crystal, space group, system, theory, cutoff frequency for 50% of the phonon heat transport [1/cm], cutoff frequency for 90% of the phonon heat transport [1/cm]
ThRhSb, F-43m, at 300 K, r2SCAN+rVV10, 65, 117
MgFeVP4O14, P1, at 600 K, r2SCAN+U, 60, 232